We ran r²SCAN + Landauer transport on O at the Σ13 (510) symmetric tilt boundary with a [001] tilt axis in bcc tungsten (solute in interstitial positions, 1.3 per nm² of boundary area) (remark: this method missed its lab check on pure metals' clean boundaries; may not be converged) and found that its impurity-induced excess boundary resistance (resistance × area) is 0.228 fΩ m², its RA is 1.02 fΩ m², its average reflection probability R is 47.2 % and its area-normalized Landauer conductance is 0.4645 ×10¹⁵ S/m².
When Ru at the Σ5 (310)[001] symmetric tilt grain boundary in fcc Ir (substitutional (Ir replaced), solute loading 1.07 atoms per nm²) is calculated with r²SCAN + Landauer transport (remark: this method missed its lab check on pure metals' clean boundaries; may not be converged), the impurity-induced excess boundary resistance (resistance × area) is 0.013 fΩ m², the RA is 0.802 fΩ m², the average reflection probability R is 62.1 % and the area-normalized Landauer conductance is 0.7742 ×10¹⁵ S/m².
We ran PBEsol + Landauer transport on the ruthenium-containing Σ = 7 (321)[-111] symmetrical tilt boundary in face-centred cubic Cu (substitutional (Cu replaced), solute loading 4.18 atoms per nm²) (remark: the same calculation in r2SCAN missed its lab check on pure metals' clean boundaries; what a magnetic solute adds depends strongly on the functional; the functionals differ on the solute's moment; may not be converged; its magnetic state is unsure) and found that its impurity-induced excess boundary resistance (resistance × area) is 0.594 fΩ m², its RA is 0.749 fΩ m², its average reflection probability R is 46.2 % and its area-normalized Landauer conductance is 0.6164 ×10¹⁵ S/m².
We ran LAK + Landauer transport on Ta_Ru substitution at the Σ3 (111)[1-10] STGB in CsCl-type RuAl (solute coverage 6.49 atoms/nm²) (remark: the same calculation in r2SCAN missed its lab check on pure metals' clean boundaries; may not be converged) and found that its impurity-induced excess boundary resistance (resistance × area) is 2.76 fΩ m², its RA is 4.29 fΩ m², its average reflection probability R is 85.6 % and its area-normalized Landauer conductance is 0.1997 ×10¹⁵ S/m².